- Ba3SrIrPt3 (P63/mmc), ion: Pt, by: vacancy, directions: 1: a learned potential (on structures that it relaxed and DFT didn't) vacancy-mediated Pt migration barrier (MLIP) 0.43 eV